Simulation summary

SevenNet-0 (machine-learned potential) predicts that PdPt$_5$Ge$_2$Si (space group No. 38) has a ΔH$_f$ of -0.51 eV per atom.
PBE predicts that PtPdSi2 (space group Pmc21) has a ΔH$_f$ of -0.60 eV per atom.